{"formula": "AlHf4N3", "sg": "P63/mmc", "case": "point defect Be_i", "xc": "DFT (r2SCAN)", "binding energy (BE) of one additional Be atom [eV]": -0.27, "V(host + one Be atom) − V(host) [Å3]": 2.0, "change in total magnetic moment of the cell on adding one Be atom [Bohr magnetons]": 0.00}
{"formula": "Co8Ni3", "sg": "C2/m", "case": "interstitial Be", "xc": "DFT (r2SCAN)", "binding energy (BE) of one additional Be atom [eV]": -2.12, "V(host + one Be atom) − V(host) [Å3]": 10.4, "change in total magnetic moment of the cell on adding one Be atom [Bohr magnetons]": -0.74}
{"formula": "Sc2Zn3Ga3", "sg": "Pmmm", "case": "point defect Be_i", "xc": "DFT (r2SCAN)", "binding energy (BE) of one additional Be atom [eV]": -0.21, "V(host + one Be atom) − V(host) [Å3]": 6.1, "change in total magnetic moment of the cell on adding one Be atom [Bohr magnetons]": 0.00}
{"formula": "Ta3AlC", "sg": "Cmcm", "case": "point defect Be_i", "xc": "DFT (r2SCAN)", "binding energy (BE) of one additional Be atom [eV]": -2.65, "V(host + one Be atom) − V(host) [Å3]": 11.1, "change in total magnetic moment of the cell on adding one Be atom [Bohr magnetons]": 0.00}
{"formula": "Hf3GaC", "sg": "Cmcm", "case": "interstitial Be", "xc": "DFT (r2SCAN)", "binding energy (BE) of one additional Be atom [eV]": -2.12, "V(host + one Be atom) − V(host) [Å3]": 8.9, "change in total magnetic moment of the cell on adding one Be atom [Bohr magnetons]": 0.00}
{"formula": "Nb3Al2C", "sg": "P4132", "case": "point defect Be_i", "xc": "DFT (r2SCAN)", "binding energy (BE) of one additional Be atom [eV]": -2.27, "V(host + one Be atom) − V(host) [Å3]": 9.3, "change in total magnetic moment of the cell on adding one Be atom [Bohr magnetons]": 0.00}
{"formula": "Ba2Pd5Au12", "sg": "R-3m", "case": "point defect Be_i", "xc": "DFT (r2SCAN)", "binding energy (BE) of one additional Be atom [eV]": 0.34, "V(host + one Be atom) − V(host) [Å3]": 14.0, "change in total magnetic moment of the cell on adding one Be atom [Bohr magnetons]": 0.00}
{"formula": "Zr2InN MAX phase", "case": "point defect Be_i", "xc": "DFT (r2SCAN)", "binding energy (BE) of one additional Be atom [eV]": -1.33, "V(host + one Be atom) − V(host) [Å3]": 4.6, "change in total magnetic moment of the cell on adding one Be atom [Bohr magnetons]": 0.00}
{"formula": "MgRu2O6", "sg": "P42/mnm", "case": "point defect Be_i", "xc": "DFT (r2SCAN)", "remark": "may include the filling of a band", "binding energy (BE) of one additional Be atom [eV]": 4.34}
{"formula": "Co2MnSn", "sg": "Fm-3m", "case": "point defect Be_i", "xc": "DFT (r2SCAN)", "remark": "sensitive to the k-mesh", "binding energy (BE) of one additional Be atom [eV]": -2.77}
{"formula": "Zr3GaO", "sg": "Cmcm", "case": "point defect Be_i", "xc": "DFT (r2SCAN)", "binding energy (BE) of one additional Be atom [eV]": -2.29, "V(host + one Be atom) − V(host) [Å3]": 12.4, "change in total magnetic moment of the cell on adding one Be atom [Bohr magnetons]": 0.00}
{"formula": "higher manganese silicide Mn4Si7", "case": "point defect Be_i", "xc": "DFT (r2SCAN)", "remark": "may include the filling of a band", "binding energy (BE) of one additional Be atom [eV]": -1.86}
{"formula": "Zr5N2", "sg": "C2/c", "case": "point defect Be_i", "xc": "DFT (r2SCAN)", "binding energy (BE) of one additional Be atom [eV]": -1.03, "V(host + one Be atom) − V(host) [Å3]": 9.0, "change in total magnetic moment of the cell on adding one Be atom [Bohr magnetons]": 0.00}
{"formula": "WC-type NbN", "sg": "P-6m2", "case": "interstitial Be", "xc": "DFT (r2SCAN)", "binding energy (BE) of one additional Be atom [eV]": -2.28, "V(host + one Be atom) − V(host) [Å3]": 6.2, "change in total magnetic moment of the cell on adding one Be atom [Bohr magnetons]": 0.00}
{"formula": "ZrTa2C", "sg": "Cmmm", "case": "point defect Be_i", "xc": "DFT (r2SCAN)", "binding energy (BE) of one additional Be atom [eV]": -1.88, "V(host + one Be atom) − V(host) [Å3]": 10.6, "change in total magnetic moment of the cell on adding one Be atom [Bohr magnetons]": 0.00}
{"formula": "cubic perovskite SrTaO3", "sg": "Pm-3m", "case": "point defect Be_i", "xc": "DFT (r2SCAN)", "binding energy (BE) of one additional Be atom [eV]": -3.27, "V(host + one Be atom) − V(host) [Å3]": -3.5, "change in total magnetic moment of the cell on adding one Be atom [Bohr magnetons]": 0.00}
{"formula": "Ta6V7", "sg": "R-3m", "case": "point defect Be_i", "xc": "DFT (r2SCAN)", "binding energy (BE) of one additional Be atom [eV]": -1.97, "V(host + one Be atom) − V(host) [Å3]": 11.2, "change in total magnetic moment of the cell on adding one Be atom [Bohr magnetons]": 0.00}
{"formula": "Ni2GeSi", "sg": "P21/m", "case": "point defect Be_i", "xc": "DFT (r2SCAN)", "remark": "sensitive to the k-mesh", "binding energy (BE) of one additional Be atom [eV]": -0.82}
{"formula": "n = 3 Ruddlesden–Popper Sr4Ti3O10", "case": "point defect Be_i", "xc": "DFT (r2SCAN)", "remark": "may include the filling of a band", "binding energy (BE) of one additional Be atom [eV]": -0.97}
{"formula": "HfAs2", "sg": "Pnma", "case": "interstitial Be", "xc": "DFT (r2SCAN)", "binding energy (BE) of one additional Be atom [eV]": -1.48, "V(host + one Be atom) − V(host) [Å3]": 10.5, "change in total magnetic moment of the cell on adding one Be atom [Bohr magnetons]": 0.00}
{"formula": "MgZr2N3", "sg": "Pnma", "case": "interstitial Be", "xc": "DFT (r2SCAN)", "binding energy (BE) of one additional Be atom [eV]": -3.22, "V(host + one Be atom) − V(host) [Å3]": 6.8, "change in total magnetic moment of the cell on adding one Be atom [Bohr magnetons]": 0.00}
{"formula": "Sc3SbTe2", "sg": "Immm", "case": "point defect Be_i", "xc": "r2SCAN+rVV10", "binding energy (BE) of one additional Be atom [eV]": -2.01, "V(host + one Be atom) − V(host) [Å3]": 9.0, "change in total magnetic moment of the cell on adding one Be atom [Bohr magnetons]": 0.00}
{"formula": "Co7NiSi16", "sg": "Fm-3m", "case": "point defect Be_i", "xc": "DFT (r2SCAN)", "binding energy (BE) of one additional Be atom [eV]": -0.84, "V(host + one Be atom) − V(host) [Å3]": 3.3, "change in total magnetic moment of the cell on adding one Be atom [Bohr magnetons]": 0.00}
{"formula": "AlRuO4", "sg": "P21/c", "case": "point defect Be_i", "xc": "DFT (r2SCAN)", "remark": "may include the filling of a band", "binding energy (BE) of one additional Be atom [eV]": 4.71}
{"formula": "W7Mo", "sg": "R-3m", "case": "point defect Be_i", "xc": "DFT (r2SCAN)", "binding energy (BE) of one additional Be atom [eV]": -4.22, "V(host + one Be atom) − V(host) [Å3]": 10.9, "change in total magnetic moment of the cell on adding one Be atom [Bohr magnetons]": 0.00}
{"formula": "tetragonal Nb3Si", "case": "point defect Be_i", "xc": "DFT (r2SCAN)", "binding energy (BE) of one additional Be atom [eV]": -1.34, "V(host + one Be atom) − V(host) [Å3]": 9.3, "change in total magnetic moment of the cell on adding one Be atom [Bohr magnetons]": 0.00}
{"formula": "ZnZr6N4", "sg": "Cmcm", "case": "interstitial Be", "xc": "DFT (r2SCAN)", "remark": "with one N atom pushed out of its site, with the framework broken", "binding energy (BE) of one additional Be atom [eV]": -2.89}
{"formula": "Hf3Zr6O", "sg": "Cmc21", "case": "point defect Be_i", "xc": "DFT (r2SCAN)", "binding energy (BE) of one additional Be atom [eV]": -1.45, "V(host + one Be atom) − V(host) [Å3]": 11.3, "change in total magnetic moment of the cell on adding one Be atom [Bohr magnetons]": 0.00}
{"formula": "Hf2C", "sg": "P-3m1", "case": "interstitial Be", "xc": "DFT (r2SCAN)", "binding energy (BE) of one additional Be atom [eV]": -0.55, "V(host + one Be atom) − V(host) [Å3]": 9.0, "change in total magnetic moment of the cell on adding one Be atom [Bohr magnetons]": 0.00}
{"formula": "Hf3Ge", "sg": "P42/n", "case": "point defect Be_i", "xc": "DFT (r2SCAN)", "binding energy (BE) of one additional Be atom [eV]": -0.89, "V(host + one Be atom) − V(host) [Å3]": 9.5, "change in total magnetic moment of the cell on adding one Be atom [Bohr magnetons]": 0.00}
{"formula": "Ta2V2C3", "sg": "C2/m", "case": "point defect Be_i", "xc": "DFT (r2SCAN)", "binding energy (BE) of one additional Be atom [eV]": -1.87, "V(host + one Be atom) − V(host) [Å3]": 6.9, "change in total magnetic moment of the cell on adding one Be atom [Bohr magnetons]": 0.00}
{"formula": "Ti4N5", "sg": "I4/m", "case": "point defect Be_i", "xc": "DFT (r2SCAN)", "binding energy (BE) of one additional Be atom [eV]": 2.04, "V(host + one Be atom) − V(host) [Å3]": -0.6, "change in total magnetic moment of the cell on adding one Be atom [Bohr magnetons]": 0.00}